{"compound": "Pd5As (palladium arsenide)", "space_group": "C2/m, #12", "system": "r2SCAN structure, axes a < b < c", "method": "HSE06 + Boltzmann transport with a constant relaxation time", "remark": "the same calculation in r2SCAN missed its lab check on Hall coefficients for a constant mean free path", "low-field ordinary Hall constant at 295 K, averaged over field directions (positive if hole-like) [×10⁻¹⁰ m³/C]": -1.05}
{"compound": "Cs3Cu8Se6", "space_group": "C2/m", "system": "r2SCAN structure, axes b < c < a", "method": "r2SCAN + spin-orbit coupling + Boltzmann transport with a constant mean free path", "remark": "the same calculation in r2SCAN missed its lab check; the mean Hall coefficient's sign depends on the scattering that is assumed; so anisotropic that a polycrystal's value can lie far from the mean; numerically unsure, as it hardly conducts in one direction", "low-field ordinary Hall constant at 295 K, averaged over field directions (positive if hole-like) [×10⁻¹⁰ m³/C]": 7.81}
{"compound": "La3Pd5Si (lanthanum palladium silicide)", "space_group": "Imma, #74", "system": "r2SCAN structure, axes a < c < b", "method": "HSE06 + Boltzmann transport with a constant mean free path", "remark": "the same calculation in r2SCAN missed its lab check", "weak-field ordinary Hall coefficient at 295 K with the magnetic field along the a axis [×10⁻¹⁰ m³/C]": -6.49, "ordinary RH at 295 K (H ∥ b, low-field limit, negative if electron-like) [×10⁻¹⁰ m³/C]": -6.96, "low-field ordinary Hall coeff. (295 K, B ∥ c, n-type negative) [×10⁻¹⁰ m³/C]": -4.31, "low-field ordinary Hall constant at 295 K, averaged over field directions (positive if hole-like) [×10⁻¹⁰ m³/C]": -5.92}
{"compound": "intermetallic Y3Pd2", "space_group": "R-3, #148", "system": "r2SCAN structure", "method": "r2SCAN + spin-orbit coupling + Boltzmann transport with a constant mean free path", "remark": "the same calculation in r2SCAN missed its lab check; a lower, magnetic state may exist", "weak-field ordinary Hall coefficient at 295 K with the magnetic field along the a axis [×10⁻¹⁰ m³/C]": -0.562, "low-field ordinary Hall coeff. (295 K, B ∥ c, n-type negative) [×10⁻¹⁰ m³/C]": 0.663, "low-field ordinary Hall constant at 295 K, averaged over field directions (positive if hole-like) [×10⁻¹⁰ m³/C]": -0.154}
{"compound": "Zr3Cu4Si4 (zirconium copper silicide)", "space_group": "Immm, #71", "system": "r2SCAN structure, axes a < b < c", "method": "PBEsol + Boltzmann transport with a constant mean free path", "remark": "the same calculation in r2SCAN missed its lab check", "weak-field ordinary Hall coefficient at 295 K with the magnetic field along the a axis [×10⁻¹⁰ m³/C]": -1.55, "ordinary RH at 295 K (H ∥ b, low-field limit, negative if electron-like) [×10⁻¹⁰ m³/C]": 3.20, "low-field ordinary Hall coeff. (295 K, B ∥ c, n-type negative) [×10⁻¹⁰ m³/C]": 6.35, "low-field ordinary Hall constant at 295 K, averaged over field directions (positive if hole-like) [×10⁻¹⁰ m³/C]": 2.67}
{"compound": "NbIrSi", "space_group": "Pnma", "system": "r2SCAN structure, axes b < a < c", "method": "r2SCAN + Boltzmann transport with a constant relaxation time", "remark": "this method missed its lab check on Hall coefficients for a constant mean free path; a component's sign depends on the scattering that is assumed", "weak-field ordinary Hall coefficient at 295 K with the magnetic field along the a axis [×10⁻¹⁰ m³/C]": -3.90, "ordinary RH at 295 K (H ∥ b, low-field limit, negative if electron-like) [×10⁻¹⁰ m³/C]": -0.568, "low-field ordinary Hall coeff. (295 K, B ∥ c, n-type negative) [×10⁻¹⁰ m³/C]": -16.6, "low-field ordinary Hall constant at 295 K, averaged over field directions (positive if hole-like) [×10⁻¹⁰ m³/C]": -7.03}
{"compound": "intermetallic Ca2Au2Pb", "space_group": "P4/mbm, #127", "system": "r2SCAN structure", "method": "LAK + Boltzmann transport with a constant mean free path", "remark": "the same calculation in r2SCAN missed its lab check; the mean Hall coefficient's sign depends on the scattering that is assumed", "weak-field ordinary Hall coefficient at 295 K with the magnetic field along the a axis [×10⁻¹⁰ m³/C]": -1.14, "low-field ordinary Hall coeff. (295 K, B ∥ c, n-type negative) [×10⁻¹⁰ m³/C]": -0.157, "low-field ordinary Hall constant at 295 K, averaged over field directions (positive if hole-like) [×10⁻¹⁰ m³/C]": -0.809}
{"compound": "W2NiB2 (tungsten nickel boride)", "space_group": "Immm, #71", "system": "r2SCAN structure, axes a < b < c", "method": "r2SCAN + spin-orbit coupling + Boltzmann transport with a constant mean free path", "remark": "the same calculation in r2SCAN missed its lab check", "weak-field ordinary Hall coefficient at 295 K with the magnetic field along the a axis [×10⁻¹⁰ m³/C]": -10.4, "ordinary RH at 295 K (H ∥ b, low-field limit, negative if electron-like) [×10⁻¹⁰ m³/C]": -4.28, "low-field ordinary Hall coeff. (295 K, B ∥ c, n-type negative) [×10⁻¹⁰ m³/C]": 6.12, "low-field ordinary Hall constant at 295 K, averaged over field directions (positive if hole-like) [×10⁻¹⁰ m³/C]": -2.85}
{"compound": "LaIrGe (lanthanum iridium germanide)", "space_group": "I41md, #109", "system": "r2SCAN structure", "method": "r2SCAN + spin-orbit coupling + Boltzmann transport with a constant relaxation time", "remark": "the same calculation in r2SCAN missed its lab check on Hall coefficients for a constant mean free path", "weak-field ordinary Hall coefficient at 295 K with the magnetic field along the a axis [×10⁻¹⁰ m³/C]": 5.56, "low-field ordinary Hall coeff. (295 K, B ∥ c, n-type negative) [×10⁻¹⁰ m³/C]": -1.23, "low-field ordinary Hall constant at 295 K, averaged over field directions (positive if hole-like) [×10⁻¹⁰ m³/C]": 3.30}
{"compound": "intermetallic CaMg2", "space_group": "P63/mmc, #194", "system": "r2SCAN structure", "method": "LAK + Boltzmann transport with a constant mean free path", "remark": "the same calculation in r2SCAN missed its lab check", "weak-field ordinary Hall coefficient at 295 K with the magnetic field along the a axis [×10⁻¹⁰ m³/C]": 4.21, "low-field ordinary Hall coeff. (295 K, B ∥ c, n-type negative) [×10⁻¹⁰ m³/C]": 2.49, "low-field ordinary Hall constant at 295 K, averaged over field directions (positive if hole-like) [×10⁻¹⁰ m³/C]": 3.64}
{"compound": "intermetallic TaRh2", "space_group": "Pnma, #62", "system": "r2SCAN structure, axes b < a < c", "method": "HSE06 + Boltzmann transport with a constant mean free path", "remark": "the same calculation in r2SCAN missed its lab check", "weak-field ordinary Hall coefficient at 295 K with the magnetic field along the a axis [×10⁻¹⁰ m³/C]": 2.30, "ordinary RH at 295 K (H ∥ b, low-field limit, negative if electron-like) [×10⁻¹⁰ m³/C]": 11.9, "low-field ordinary Hall coeff. (295 K, B ∥ c, n-type negative) [×10⁻¹⁰ m³/C]": 12.4, "low-field ordinary Hall constant at 295 K, averaged over field directions (positive if hole-like) [×10⁻¹⁰ m³/C]": 8.87}
{"compound": "HfOs", "space_group": "Pm-3m", "system": "r2SCAN structure", "method": "r2SCAN + spin-orbit coupling + Boltzmann transport with a constant mean free path", "remark": "the same calculation in r2SCAN missed its lab check", "initial slope dρ_H/dB of the ordinary Hall resistivity at 295 K (negative if electron-like) [×10⁻¹⁰ m³/C]": 6.25}
{"compound": "intermetallic LaRh3", "space_group": "P63/mmc, #194", "system": "r2SCAN structure", "method": "r2SCAN + spin-orbit coupling + Boltzmann transport with a constant relaxation time", "remark": "the same calculation in r2SCAN missed its lab check on Hall coefficients for a constant mean free path", "weak-field ordinary Hall coefficient at 295 K with the magnetic field along the a axis [×10⁻¹⁰ m³/C]": -2.48, "low-field ordinary Hall coeff. (295 K, B ∥ c, n-type negative) [×10⁻¹⁰ m³/C]": 1.82, "low-field ordinary Hall constant at 295 K, averaged over field directions (positive if hole-like) [×10⁻¹⁰ m³/C]": -1.05}
{"compound": "LuRuB4 (lutetium ruthenium boride)", "space_group": "Pbam, #55", "system": "r2SCAN structure, axes c < a < b", "method": "r2SCAN + Boltzmann transport with a constant mean free path", "remark": "this method missed its lab check", "weak-field ordinary Hall coefficient at 295 K with the magnetic field along the a axis [×10⁻¹⁰ m³/C]": -5.82, "ordinary RH at 295 K (H ∥ b, low-field limit, negative if electron-like) [×10⁻¹⁰ m³/C]": -7.31, "low-field ordinary Hall coeff. (295 K, B ∥ c, n-type negative) [×10⁻¹⁰ m³/C]": -5.11, "low-field ordinary Hall constant at 295 K, averaged over field directions (positive if hole-like) [×10⁻¹⁰ m³/C]": -6.08}
{"compound": "BaCu2As2 (barium copper arsenide)", "space_group": "I4/mmm, #139", "system": "r2SCAN structure", "method": "PBEsol + Boltzmann transport with a constant relaxation time", "remark": "the same calculation in r2SCAN missed its lab check on Hall coefficients for a constant mean free path", "weak-field ordinary Hall coefficient at 295 K with the magnetic field along the a axis [×10⁻¹⁰ m³/C]": 2.26, "low-field ordinary Hall coeff. (295 K, B ∥ c, n-type negative) [×10⁻¹⁰ m³/C]": 0.620, "low-field ordinary Hall constant at 295 K, averaged over field directions (positive if hole-like) [×10⁻¹⁰ m³/C]": 1.71}
{"compound": "Zr2CS MAX phase", "space_group": "P63/mmc, #194", "system": "r2SCAN structure", "method": "PBEsol + Boltzmann transport with a constant mean free path", "remark": "the same calculation in r2SCAN missed its lab check; so anisotropic that a polycrystal's value can lie far from the mean", "weak-field ordinary Hall coefficient at 295 K with the magnetic field along the a axis [×10⁻¹⁰ m³/C]": -23.6, "low-field ordinary Hall coeff. (295 K, B ∥ c, n-type negative) [×10⁻¹⁰ m³/C]": -9.59, "low-field ordinary Hall constant at 295 K, averaged over field directions (positive if hole-like) [×10⁻¹⁰ m³/C]": -18.9}
{"compound": "triclinic IrTe2", "space_group": "P-1", "system": "r2SCAN structure, axes a < b < c", "method": "r2SCAN + spin-orbit coupling + Boltzmann transport with a constant mean free path", "remark": "the same calculation in r2SCAN missed its lab check; without dispersion, so weakly bound layers or chains may lie too far apart; the mean Hall coefficient's sign depends on the scattering that is assumed; so anisotropic that a polycrystal's value can lie far from the mean", "low-field ordinary Hall constant at 295 K, averaged over field directions (positive if hole-like) [×10⁻¹⁰ m³/C]": 4.30}
{"compound": "YCoGa5", "space_group": "P4/mmm", "system": "r2SCAN structure", "method": "PBEsol + Boltzmann transport with a constant relaxation time", "remark": "the same calculation in r2SCAN missed its lab check on Hall coefficients for a constant mean free path; the mean Hall coefficient's sign depends on the scattering that is assumed", "weak-field ordinary Hall coefficient at 295 K with the magnetic field along the a axis [×10⁻¹⁰ m³/C]": 1.18, "low-field ordinary Hall coeff. (295 K, B ∥ c, n-type negative) [×10⁻¹⁰ m³/C]": -2.27, "low-field ordinary Hall constant at 295 K, averaged over field directions (positive if hole-like) [×10⁻¹⁰ m³/C]": 0.028}
{"compound": "intermetallic Rb3Au7", "space_group": "Cmmm, #65", "system": "r2SCAN structure, axes a < c < b", "method": "HSE06 + Boltzmann transport with a constant relaxation time", "remark": "the same calculation in r2SCAN missed its lab check on Hall coefficients for a constant mean free path; a component's sign depends on the scattering that is assumed; so anisotropic that a polycrystal's value can lie far from the mean", "weak-field ordinary Hall coefficient at 295 K with the magnetic field along the a axis [×10⁻¹⁰ m³/C]": -0.441, "ordinary RH at 295 K (H ∥ b, low-field limit, negative if electron-like) [×10⁻¹⁰ m³/C]": -0.302, "low-field ordinary Hall coeff. (295 K, B ∥ c, n-type negative) [×10⁻¹⁰ m³/C]": 5.71, "low-field ordinary Hall constant at 295 K, averaged over field directions (positive if hole-like) [×10⁻¹⁰ m³/C]": 1.66}
{"compound": "intermetallic Li9Al4", "space_group": "C2/m, #12", "system": "r2SCAN structure, axes b < c < a", "method": "HSE06 + Boltzmann transport with a constant relaxation time", "remark": "the same calculation in r2SCAN missed its lab check on Hall coefficients for a constant mean free path; a component's sign depends on the scattering that is assumed", "low-field ordinary Hall constant at 295 K, averaged over field directions (positive if hole-like) [×10⁻¹⁰ m³/C]": -0.235}
{"compound": "intermetallic CaGa", "space_group": "Cmcm, #63", "system": "r2SCAN structure, axes a < c < b", "method": "PBEsol + Boltzmann transport with a constant relaxation time", "remark": "the same calculation in r2SCAN missed its lab check on Hall coefficients for a constant mean free path; the lattice has imaginary phonons at 295 K in one or more functionals; so anisotropic that a polycrystal's value can lie far from the mean", "weak-field ordinary Hall coefficient at 295 K with the magnetic field along the a axis [×10⁻¹⁰ m³/C]": 4.15, "ordinary RH at 295 K (H ∥ b, low-field limit, negative if electron-like) [×10⁻¹⁰ m³/C]": -1.37, "low-field ordinary Hall coeff. (295 K, B ∥ c, n-type negative) [×10⁻¹⁰ m³/C]": 0.394, "low-field ordinary Hall constant at 295 K, averaged over field directions (positive if hole-like) [×10⁻¹⁰ m³/C]": 1.06}
{"compound": "Li2CuSn", "space_group": "F-43m", "system": "r2SCAN structure", "method": "HSE06 + Boltzmann transport with a constant relaxation time", "remark": "the same calculation in r2SCAN missed its lab check on Hall coefficients for a constant mean free path", "initial slope dρ_H/dB of the ordinary Hall resistivity at 295 K (negative if electron-like) [×10⁻¹⁰ m³/C]": 1.80}
{"compound": "intermetallic Li2MgIn", "space_group": "Fm-3m, #225", "system": "r2SCAN structure", "method": "HSE06 + Boltzmann transport with a constant mean free path", "remark": "the same calculation in r2SCAN missed its lab check", "initial slope dρ_H/dB of the ordinary Hall resistivity at 295 K (negative if electron-like) [×10⁻¹⁰ m³/C]": 1.14}
{"compound": "β-Tl", "system": "r2SCAN structure", "method": "r2SCAN + Boltzmann transport with a constant relaxation time", "remark": "this method missed its lab check on Hall coefficients for a constant mean free path; the lattice has imaginary phonons at 295 K in one or more functionals", "initial slope dρ_H/dB of the ordinary Hall resistivity at 295 K (negative if electron-like) [×10⁻¹⁰ m³/C]": -0.606}
{"compound": "intermetallic LuAg4", "space_group": "I4/m, #87", "system": "r2SCAN structure", "method": "r2SCAN + spin-orbit coupling + Boltzmann transport with a constant relaxation time", "remark": "the same calculation in r2SCAN missed its lab check on Hall coefficients for a constant mean free path; a component's sign depends on the scattering that is assumed", "weak-field ordinary Hall coefficient at 295 K with the magnetic field along the a axis [×10⁻¹⁰ m³/C]": 1.04, "low-field ordinary Hall coeff. (295 K, B ∥ c, n-type negative) [×10⁻¹⁰ m³/C]": -1.13, "low-field ordinary Hall constant at 295 K, averaged over field directions (positive if hole-like) [×10⁻¹⁰ m³/C]": 0.320}
{"compound": "Ti3B4 (titanium boride)", "space_group": "Immm, #71", "system": "r2SCAN structure, axes a < b < c", "method": "LAK + Boltzmann transport with a constant mean free path", "remark": "the same calculation in r2SCAN missed its lab check; so anisotropic that a polycrystal's value can lie far from the mean", "weak-field ordinary Hall coefficient at 295 K with the magnetic field along the a axis [×10⁻¹⁰ m³/C]": 3.71, "ordinary RH at 295 K (H ∥ b, low-field limit, negative if electron-like) [×10⁻¹⁰ m³/C]": 0.929, "low-field ordinary Hall coeff. (295 K, B ∥ c, n-type negative) [×10⁻¹⁰ m³/C]": -0.511, "low-field ordinary Hall constant at 295 K, averaged over field directions (positive if hole-like) [×10⁻¹⁰ m³/C]": 1.38}
{"compound": "ordered Mg0.75Hg0.25", "space_group": "P63/mmc, #194", "system": "r2SCAN structure", "method": "r2SCAN + spin-orbit coupling + Boltzmann transport with a constant relaxation time", "remark": "the same calculation in r2SCAN missed its lab check on Hall coefficients for a constant mean free path; a component's sign depends on the scattering that is assumed", "weak-field ordinary Hall coefficient at 295 K with the magnetic field along the a axis [×10⁻¹⁰ m³/C]": -6.93, "low-field ordinary Hall coeff. (295 K, B ∥ c, n-type negative) [×10⁻¹⁰ m³/C]": -0.023, "low-field ordinary Hall constant at 295 K, averaged over field directions (positive if hole-like) [×10⁻¹⁰ m³/C]": -4.63}
{"compound": "intermetallic Ta6Zn7", "space_group": "R-3m, #166", "system": "r2SCAN structure", "method": "LAK + Boltzmann transport with a constant relaxation time", "remark": "the same calculation in r2SCAN missed its lab check on Hall coefficients for a constant mean free path", "weak-field ordinary Hall coefficient at 295 K with the magnetic field along the a axis [×10⁻¹⁰ m³/C]": 7.54, "low-field ordinary Hall coeff. (295 K, B ∥ c, n-type negative) [×10⁻¹⁰ m³/C]": -23.1, "low-field ordinary Hall constant at 295 K, averaged over field directions (positive if hole-like) [×10⁻¹⁰ m³/C]": -2.66}
{"compound": "intermetallic Ca5Hg3", "space_group": "I4/mcm, #140", "system": "r2SCAN structure", "method": "PBEsol + Boltzmann transport with a constant relaxation time", "remark": "the same calculation in r2SCAN missed its lab check on Hall coefficients for a constant mean free path", "weak-field ordinary Hall coefficient at 295 K with the magnetic field along the a axis [×10⁻¹⁰ m³/C]": -0.210, "low-field ordinary Hall coeff. (295 K, B ∥ c, n-type negative) [×10⁻¹⁰ m³/C]": -1.80, "low-field ordinary Hall constant at 295 K, averaged over field directions (positive if hole-like) [×10⁻¹⁰ m³/C]": -0.741}
{"compound": "Ta2CrB2 (tantalum chromium boride)", "space_group": "P4/mbm, #127", "system": "r2SCAN structure", "method": "LAK + Boltzmann transport with a constant mean free path", "remark": "the same calculation in r2SCAN missed its lab check; a component's sign depends on the scattering that is assumed", "weak-field ordinary Hall coefficient at 295 K with the magnetic field along the a axis [×10⁻¹⁰ m³/C]": -0.885, "low-field ordinary Hall coeff. (295 K, B ∥ c, n-type negative) [×10⁻¹⁰ m³/C]": -8.83, "low-field ordinary Hall constant at 295 K, averaged over field directions (positive if hole-like) [×10⁻¹⁰ m³/C]": -3.53}
{"compound": "BaAg2", "space_group": "P6/mmm", "system": "r2SCAN structure", "method": "r2SCAN + spin-orbit coupling + Boltzmann transport with a constant mean free path", "remark": "the same calculation in r2SCAN missed its lab check", "weak-field ordinary Hall coefficient at 295 K with the magnetic field along the a axis [×10⁻¹⁰ m³/C]": -7.95, "low-field ordinary Hall coeff. (295 K, B ∥ c, n-type negative) [×10⁻¹⁰ m³/C]": -7.05, "low-field ordinary Hall constant at 295 K, averaged over field directions (positive if hole-like) [×10⁻¹⁰ m³/C]": -7.65}
{"compound": "Pd5CdP", "space_group": "P4/mmm", "system": "r2SCAN structure", "method": "r2SCAN + spin-orbit coupling + Boltzmann transport with a constant relaxation time", "remark": "the same calculation in r2SCAN missed its lab check on Hall coefficients for a constant mean free path; the mean Hall coefficient's sign depends on the scattering that is assumed", "weak-field ordinary Hall coefficient at 295 K with the magnetic field along the a axis [×10⁻¹⁰ m³/C]": 0.742, "low-field ordinary Hall coeff. (295 K, B ∥ c, n-type negative) [×10⁻¹⁰ m³/C]": -2.40, "low-field ordinary Hall constant at 295 K, averaged over field directions (positive if hole-like) [×10⁻¹⁰ m³/C]": -0.305}